Calculated properties

polar orthorhombic (Pca21) HfO<sub>2</sub> with Lu on 12.5% of the cation sites and compensating vacancies on 3.12% of the O sites (fully relaxed, one Hf<sub>28</sub>Lu<sub>4</sub>O<sub>62</sub> SQS, uniform switching through the tetragonal P4_2/nmc structure) was studied in PBEsol (remark: the same calculation in r2SCAN+rVV10 missed its lab check; the tetragonal structure is distorted; real films switch at far lower fields), where its forward intrinsic coercive field (maximum-slope estimate from the switching path) equals 13.2 MV/cm and its ideal coercive field from the steepest point of the switching energy profile, backward equals 7.5 MV/cm. indium-doped wurtzite GaN (33.3% of cation sites) ((0001) thin film, in-plane biaxial strain +2%, one Ga<sub>32</sub>In<sub>16</sub>N<sub>48</sub> quasirandom supercell, homogeneous ferroelectric switching along the path through the planar h-BN-like configuration) was studied in r2SCAN+rVV10 (remark: this method missed its lab check; real films switch at far lower fields), where its forward intrinsic coercive field (maximum-slope estimate from the switching path) equals 33.5 MV/cm and its ideal coercive field from the steepest point of the switching energy profile, backward equals 33.9 MV/cm. Within r2SCAN, La/Ta co-substituted Pca2₁ Hf<sub>0.5</sub>Zr<sub>0.5</sub>O<sub>2</sub> (La on 3.12% of cation sites, Ta on 3.12% of cation sites) (fully relaxed, one Hf<sub>15</sub>Zr<sub>15</sub>LaTaO<sub>64</sub> SQS, uniform switching through the tetragonal P4_2/nmc structure) (remark: the same calculation in r2SCAN+rVV10 missed its lab check; real films switch at far lower fields) is found to have a forward intrinsic coercive field (maximum-slope estimate from the switching path) of 17.7 MV/cm and an ideal coercive field from the steepest point of the switching energy profile, backward of 12.7 MV/cm. Within r2SCAN, La/Ta co-substituted Pca2₁ ZrO<sub>2</sub> (La on 12.5% of cation sites, Ta on 12.5% of cation sites) (unstressed, a single quasi-random Zr<sub>24</sub>La<sub>4</sub>Ta<sub>4</sub>O<sub>64</sub> supercell, uniform P reversal in which polar and spacer layers trade places) (remark: the same calculation in r2SCAN+rVV10 missed its lab check; the polar phase is strongly distorted; real films switch at far lower fields) is found to have a forward intrinsic coercive field (maximum-slope estimate from the switching path) of 3.4 MV/cm and an ideal coercive field from the steepest point of the switching energy profile, backward of 4.1 MV/cm. Within r2SCAN+rVV10, Mg-Ta co-doped wurtzite AlN with 25% Mg and 12.5% Ta on the cation sites ((0001) thin film, in-plane biaxial strain +1%, one Al<sub>30</sub>Mg<sub>12</sub>Ta<sub>6</sub>N<sub>48</sub> quasirandom supercell, homogeneous ferroelectric switching along the path through the planar h-BN-like configuration) (remark: this method missed its lab check; real films switch at far lower fields) is found to have a forward intrinsic coercive field (maximum-slope estimate from the switching path) of 16.7 MV/cm and an ideal coercive field from the steepest point of the switching energy profile, backward of 15.3 MV/cm. wz-AlN with Sc on 33.3% of all cation sites, ordered into alternate cation layers along c (Al<sub>32</sub>Sc<sub>16</sub>N<sub>48</sub> cell at zero stress, uniform ferroelectric switching through the h-BN-like structure) was studied in r2SCAN (remark: the same calculation in r2SCAN+rVV10 missed its lab check; real films switch at far lower fields), where its forward intrinsic coercive field (maximum-slope estimate from the switching path) equals 17.8 MV/cm and its ideal coercive field from the steepest point of the switching energy profile, backward equals 17.9 MV/cm. Within r2SCAN, wz-AlN with Sc on 41.7% of all cation sites, ordered into alternate cation layers along c (Al<sub>28</sub>Sc<sub>20</sub>N<sub>48</sub> cell at zero stress, uniform ferroelectric switching through the h-BN-like structure) (remark: the same calculation in r2SCAN+rVV10 missed its lab check; real films switch at far lower fields) is found to have a forward intrinsic coercive field (maximum-slope estimate from the switching path) of 15.0 MV/cm and an ideal coercive field from the steepest point of the switching energy profile, backward of 15.0 MV/cm. Within LDA, yttrium-doped wurtzite Al<sub>0.67</sub>Sc<sub>0.33</sub>N (8.33% of cation sites) ((0001) thin film, in-plane biaxial strain 0%, one Al<sub>28</sub>Sc<sub>16</sub>Y<sub>4</sub>N<sub>48</sub> quasirandom supercell, homogeneous ferroelectric switching along the path through the planar h-BN-like configuration) (remark: the same calculation in r2SCAN+rVV10 missed its lab check; real films switch at far lower fields) is found to have a forward intrinsic coercive field (maximum-slope estimate from the switching path) of 18.2 MV/cm and an ideal coercive field from the steepest point of the switching energy profile, backward of 18.2 MV/cm. polar orthorhombic (Pca21) Hf0.5Zr0.5O2 with S on 3.12% of the anion sites (fully relaxed, one Hf<sub>16</sub>Zr<sub>16</sub>O<sub>62</sub>S<sub>2</sub> SQS, uniform switching through the tetragonal P4_2/nmc structure) was studied in PBEsol (remark: the same calculation in r2SCAN+rVV10 missed its lab check; the tetragonal structure is distorted; real films switch at far lower fields), where its forward intrinsic coercive field (maximum-slope estimate from the switching path) equals 15.5 MV/cm and its ideal coercive field from the steepest point of the switching energy profile, backward equals 17.2 MV/cm. polar orthorhombic (Pca21) ZrO2 with Mg on 3.12% of the cation sites and compensating vacancies on 1.56% of the O sites ((111) film at 0% biaxial strain, one quasi-random Zr31MgO63 cell, uniform polarization reversal with oxygen crossing the cation planes, through Pbcm) was studied in LDA (remark: the same calculation in r2SCAN+rVV10 missed its lab check; real films switch at far lower fields), where its forward intrinsic coercive field (maximum-slope estimate from the switching path) equals 15.1 MV/cm and its ideal coercive field from the steepest point of the switching energy profile, backward equals 14.4 MV/cm. Within r2SCAN, polar orthorhombic (Pca21) ZrO2 with In on 12.5% of the cation sites and compensating vacancies on 3.12% of the O sites (stress-free, one quasi-random Zr28In4O62 cell, uniform polarization reversal through the tetragonal structure) (remark: the same calculation in r2SCAN+rVV10 missed its lab check; real films switch at far lower fields) is found to have a forward intrinsic coercive field (maximum-slope estimate from the switching path) of 9.8 MV/cm and an ideal coercive field from the steepest point of the switching energy profile, backward of 4.9 MV/cm. Be-doped wurtzite GaN with 6.25% cation substitution and compensating N vacancies on 2.08% of N sites (zero stress, single Ga<sub>45</sub>Be<sub>3</sub>N<sub>47</sub> SQS, homogeneous polarization switching via the nonpolar h-BN-like phase) was studied in PBEsol (remark: the same calculation in r2SCAN+rVV10 missed its lab check; real films switch at far lower fields), where its forward intrinsic coercive field (maximum-slope estimate from the switching path) equals 39.7 MV/cm and its ideal coercive field from the steepest point of the switching energy profile, backward equals 38.8 MV/cm. boron-doped wurtzite GaN (8.33% of cation sites) ((0001) thin film, in-plane biaxial strain 0%, one Ga<sub>44</sub>B<sub>4</sub>N<sub>48</sub> quasirandom supercell, homogeneous ferroelectric switching along the path through the planar h-BN-like configuration) was studied in r2SCAN (remark: the same calculation in r2SCAN+rVV10 missed its lab check; real films switch at far lower fields), where its forward intrinsic coercive field (maximum-slope estimate from the switching path) equals 37.6 MV/cm and its ideal coercive field from the steepest point of the switching energy profile, backward equals 38.3 MV/cm. Within r2SCAN+rVV10, polar orthorhombic (Pca21) HfO<sub>2</sub> with Ba on 3.12% of the cation sites and compensating vacancies on 1.56% of the O sites ((111) layer under equibiaxial strain of +1%, one Hf<sub>31</sub>BaO<sub>63</sub> special quasi-random cell, domain-wall-free switching through Pbcm with oxygen displaced across the cation layers) (remark: this method missed its lab check; real films switch at far lower fields) is found to have a forward intrinsic coercive field (maximum-slope estimate from the switching path) of 19.6 MV/cm and an ideal coercive field from the steepest point of the switching energy profile, backward of 17.7 MV/cm. Within PBEsol, Mg-Si co-doped wurtzite AlN with 8.33% Mg and 8.33% Si on the cation sites (zero stress, single Al<sub>40</sub>Mg<sub>4</sub>Si<sub>4</sub>N<sub>48</sub> SQS, homogeneous polarization switching via the nonpolar h-BN-like phase) (remark: the same calculation in r2SCAN+rVV10 missed its lab check; real films switch at far lower fields) is found to have a forward intrinsic coercive field (maximum-slope estimate from the switching path) of 27.2 MV/cm and an ideal coercive field from the steepest point of the switching energy profile, backward of 27.4 MV/cm. polar orthorhombic (Pca21) HfO2 with Lu on 6.25% of the cation sites and Ta on 6.25% of the cation sites (stress-free, one quasi-random Hf28Lu2Ta2O64 cell, uniform polarization reversal with the polar and spacer layers swapping roles) was studied in LDA (remark: the same calculation in r2SCAN+rVV10 missed its lab check; another path to the same state is lower; real films switch at far lower fields), where its forward intrinsic coercive field (maximum-slope estimate from the switching path) equals 20.1 MV/cm and its ideal coercive field from the steepest point of the switching energy profile, backward equals 19.6 MV/cm. polar orthorhombic (Pca21) HfO<sub>2</sub> with Ce on 25% of the cation sites (fully relaxed, one Hf<sub>24</sub>Ce<sub>8</sub>O<sub>64</sub> SQS, uniform switching through the tetragonal P4_2/nmc structure) was studied in PBEsol (remark: the same calculation in r2SCAN+rVV10 missed its lab check; the tetragonal structure is distorted; real films switch at far lower fields), where its forward intrinsic coercive field (maximum-slope estimate from the switching path) equals 7.2 MV/cm and its ideal coercive field from the steepest point of the switching energy profile, backward equals 6.0 MV/cm. Within r2SCAN, polar orthorhombic (Pca21) HfO2 with Pb on 9.38% of the cation sites and compensating vacancies on 4.69% of the O sites (stress-free, one quasi-random Hf29Pb3O61 cell, uniform polarization reversal with oxygen crossing the cation planes, through Pbcm) (remark: the same calculation in r2SCAN+rVV10 missed its lab check; real films switch at far lower fields) is found to have a forward intrinsic coercive field (maximum-slope estimate from the switching path) of 17.1 MV/cm and an ideal coercive field from the steepest point of the switching energy profile, backward of 18.3 MV/cm. Within r2SCAN+rVV10, Ga/Ta co-substituted Pca2₁ HfO<sub>2</sub> (Ga on 12.5% of cation sites, Ta on 12.5% of cation sites) (unstressed, a single quasi-random Hf<sub>24</sub>Ga<sub>4</sub>Ta<sub>4</sub>O<sub>64</sub> supercell, uniform P reversal in which polar and spacer layers trade places) (remark: this method missed its lab check; real films switch at far lower fields) is found to have a forward intrinsic coercive field (maximum-slope estimate from the switching path) of 12.0 MV/cm and an ideal coercive field from the steepest point of the switching energy profile, backward of 8.6 MV/cm. polar orthorhombic (Pca21) ZrO2 with Ge on 6.25% of the cation sites ((001) film at -1% biaxial strain, one quasi-random Zr30Ge2O64 cell, uniform polarization reversal with oxygen crossing the cation planes, through Pbcm) was studied in LDA (remark: the same calculation in r2SCAN+rVV10 missed its lab check; real films switch at far lower fields), where its forward intrinsic coercive field (maximum-slope estimate from the switching path) equals 15.4 MV/cm and its ideal coercive field from the steepest point of the switching energy profile, backward equals 15.6 MV/cm. Within PBEsol, polar orthorhombic HfO<sub>2</sub> (space group Pca2₁) ((001)-oriented film under -1% epitaxial (biaxial) strain, coherent polarization switching through the tetragonal phase) (remark: the same calculation in r2SCAN+rVV10 missed its lab check; real films switch at far lower fields) is found to have a forward intrinsic coercive field (maximum-slope estimate from the switching path) of 18.6 MV/cm and an ideal coercive field from the steepest point of the switching energy profile, backward of 18.4 MV/cm. Within PBEsol, polar orthorhombic (Pca21) HfO2 with Mo on 6.25% of the cation sites and compensating vacancies on 3.12% of the cation sites (stress-free, one quasi-random Hf29Mo2O64 cell, uniform polarization reversal with oxygen crossing the cation planes, through Pbcm) (remark: the same calculation in r2SCAN+rVV10 missed its lab check; real films switch at far lower fields) is found to have a forward intrinsic coercive field (maximum-slope estimate from the switching path) of 19.6 MV/cm and an ideal coercive field from the steepest point of the switching energy profile, backward of 22.9 MV/cm. Within LDA, polar orthorhombic ZrO<sub>2</sub> (space group Pca2₁) (stress-free, uniform polarization reversal with oxygen crossing the cation planes, through Pbcm) (remark: the same calculation in r2SCAN+rVV10 missed its lab check; real films switch at far lower fields) is found to have a forward intrinsic coercive field (maximum-slope estimate from the switching path) of 14.3 MV/cm and an ideal coercive field from the steepest point of the switching energy profile, backward of 14.2 MV/cm. polar orthorhombic (Pca21) ZrO<sub>2</sub> with Sc on 6.25% of the cation sites and compensating vacancies on 1.56% of the O sites (uniform switching through the tetragonal structure, (111) film, ε<sub>biax</sub> = -2%, one quasirandom Zr<sub>30</sub>Sc<sub>2</sub>O<sub>63</sub> cell) was studied in r2SCAN (remark: the same calculation in r2SCAN+rVV10 missed its lab check; probably an upper bound; real films switch at far lower fields), where its forward intrinsic coercive field (maximum-slope estimate from the switching path) equals 7.1 MV/cm and its ideal coercive field from the steepest point of the switching energy profile, backward equals 6.4 MV/cm.